Calculated properties

Formula	Symmetry	System	Theory	Result
Rb3HgF5	C2/c	-	HSE	computed energy gap 3.9 eV
HfCdBr₆	R3̄, rhombohedral	-	HSE06+D3	V/N 28 A^3/atom
EuLa₃O₄Se₂	P3m1, trigonal	-	the free ion's multiplets	free-ion μ_eff of the f ion at 300 K 3.1 μ_B
HfMgF₆	P312, trigonal	-	r2SCAN0	computed direct gap Eg^dir 10.76 eV; calculated density 4.05 g cm⁻³; energy above the convex hull of competing phases 154 meV atom⁻¹
Ir₂SrS₄	Fd3̄m, cubic	-	r²SCAN	bulk modulus K 104 GPa
BeKH₃	Pnma, orthorhombic	temperature: 300	PET-OMAD, anharmonic (SCPH), static frequency at 300 K (on a structure that the potential relaxed and DFT didn't)	static frequency of the lowest Γ-point optical phonon at 300 K from SCPH with a machine-learned potential -34 cm-1
LiFePO5	C2/m	-	r2SCAN+U	largest site-resolved magnetic moment 3.85 μ_B; net magnetization 0.00 T; energy of the lowest non-ferromagnetic order relative to the ferromagnetic state -54 meV per magnetic atom
Mo₂LuTlO₈	P3̄m1, trigonal	-	HSE	computed direct gap Eg^dir 5.08 eV